SiO2 in P6222; rigid-ion Morse (force field); energy relative to the C2/c structure -33.77 meV/atom